Formula, Space group, System, Functional, Remark, Result
Zn(OAc)⁺ + OAc + 2e⁻ channel in electron ionization of gas-phase Zn(OAc)₂, -, -, B2GP-PLYP-D3(BJ)//ωB97X-D3(BJ), not checked against measurements, 0 K thermochemical threshold energy 12.38 eV
amorphous LaAlO₃ network, -, "reaction La-O + H2O → La-OH + H-O of one molecule with one La-O bond, min. found across such bonds", r²SCAN on r²SCAN+rVV10 geometries, "barely checked against measurements; a learned potential made the glass; probably about 0.2 eV too low, to judge by coupled cluster on molecules; the search is unsure in glasses with a metal; the molecule may have easier ways to react; the attacked bond doesn't fully break", energy of the transition state with respect to the separated reactants (free molecule and glass) -0.64 eV
tetragonal (P42/nmc) Hf₀.₅Zr₀.₅O₂:Sb with Sb at a cation-site fraction of 12.5% and compensating V_O at an O-site fraction of 3.12%, -, "fully relaxed, single Hf₁₄Zr₁₄Sb₄O₆₂ SQS", r²SCAN+rVV10, "not checked against measurements; the tetragonal cell is distorted, and is tetragonal only on average", K_VRH 194 GPa; shear modulus (Voigt–Reuss–Hill average) 68 GPa
gas-phase dissociative ionization e⁻ + In(NMe3) → In⁺ + NMe3 + 2 e⁻, -, -, PBE0-D3(BJ)//ωB97X-D3(BJ), not checked against measurements, 0 K thermochemical threshold energy 6.24 eV
titanium mononitride (TiN), Fm-3m, "vacancy-mediated Fe diffusion, on the Ti sublattice, in a pair with one Ti vacancy", optB86b-vdW on r²SCAN geometries, the same calculation in r2SCAN missed its lab check, activation energy of diffusion at a fixed vacancy concentration 3.04 eV
amorphous SiO2 between TiN(001) electrodes with 1.7 more O per nm², -, added O atom (bonded to 1 Si at 1.71 Å and 1 Ti at 1.78 Å with an angle of 110°; 2.0 Å into the amorphous SiO2 from the electrode's outer plane) at interstitial O (2.0 Å into the amorphous SiO2 from the electrode's outer plane) in a stack, r²SCAN ΔSCF, atoms' shifts narrowly missed their lab check; one small model of the interface; the oxide's binding energies are probably too high, "oxygen 1s photoelectron binding energy E_b below the Fermi level, calibrated to one experimental reference line 529.90 eV"
"hydroxylated (101) surface of α-cristobalite SiO₂, 4.9 OH nm⁻², all single silanols", -, "reaction O-WCl4* + SiH4 → O-WHCl3* + SiH3Cl (ligand swap with a co-reactant; following O-H* + WCl5 → O-WCl4* + HCl; the grafted W is bonded to one O and one OH of the surface), cell cross-section 1.63 nm² parallel to the surface", transition-state theory on HSE06-D3(BJ)//r²SCAN+rVV10, not checked against measurements, "log₁₀ of the first-order rate constant for reaction from the adsorbed state, in s⁻¹, at 300 °C 5.6; log₁₀ of the first-order rate constant for reaction from the adsorbed state, in s⁻¹, at 400 °C 6.6"
the gas-phase oxidative addition MoCp2 + Si2H6 → Mo(SiH3)2Cp2, -, -, PBE0-D3(BJ)//ωB97X-D3(BJ), the same calculation in ωB97M-V missed its lab check on activation energies, transition-state enthalpy relative to the separated reactants at 298 K for the triplet pathway 29.6 kJ mol⁻¹
(021) TB in monoclinic ZrO₂, -, -, DFT (r2SCAN), a lower structure may exist; may depend on the cell's size, "radius of the largest interstitial hole, to the nearest nucleus 2.20 Å"
gaseous Co(CO)4, -, -, PBE0-D3(BJ), -, bond length between the central Co atom and the ligand C atom 1.819 Å; IAO atomic charge at the Co center 0.67 e; net Bader charge on the Co center 0.63 e
cobalt disilicide (CoSi₂), Fm-3m, "free-standing (110) slab, 1.13 nm thick,, 6 monolayers", DFT (r2SCAN), -, density of states at the Fermi level 0.373 states/(eV atom)
polar orthorhombic (Pca21) Hf₀.₅Zr₀.₅O₂ with Y on 12.5% of the cation sites and Ta on 12.5% of the cation sites, -, "mechanically free, single Hf₁₂Zr₁₂Y₄Ta₄O₆₄ SQS, monodomain, long axis as 1, polarization as 3, sign of P taken from the fluorite reference", DFT-LDA, not checked against measurements, C11 390 GPa; C22 391 GPa; C33 366 GPa; C23 133 GPa; C13 125 GPa; C12 162 GPa
polar orthorhombic (Pca21) Hf0.5Zr0.5O2 with Ti on 6.25% of the cation sites, -, "(001) film at +1% biaxial strain, one quasi-random Hf15Zr15Ti2O64 cell", r²SCAN+rVV10, -, volume/cation 33.72 Å3; avg. polar displacement of anions vs. ideal fluorite lattice sites 0.265 Å; mean of the two in-plane normal stresses (positive in tension) 4.0 GPa
gaseous POBr, -, name: bromooxophosphorus, ωB97X-D3(BJ), -, ZPVE 0.126 eV
cubic CsAuCl₃, -, r2SCAN-optimized geometry, r²SCAN with spin–orbit coupling + Boltzmann transport with a constant mean free path, "not checked against measurements; without dispersion, so weakly bound layers or chains may lie too far apart", "transverse orbital magnetoresistance Δρ/ρ at Bλ = 100 T nm (averaged over three axes) 0.47 %; transverse orbital magnetoresistance Δρ/ρ at Bλ = 1000 T nm (averaged over three axes) 21 %; longitudinal orbital MR (three-axis average, field × mean free path = 100 T nm) 0.15 %; longitudinal orbital MR (three-axis average, field × mean free path = 1000 T nm) 2.8 %"
a free-standing (001) film of 5 cation layers cut from non-polar orthorhombic (Pbcn) HfO2, -, "indexed on a 4.9 × 5.7 × 5.2 Å cell, bare", r²SCAN+rVV10, not checked against measurements, γ_surf (mean of both faces) 2.03 J/m²; E − E(bulk monoclinic P21/c) 828.3 meV per cation; bulk energy of the parent phase with respect to monoclinic P21/c bulk 120.4 meV per cation; absolute electrostatic potential energy difference between the vacuum regions on either side of the slab 0.00 eV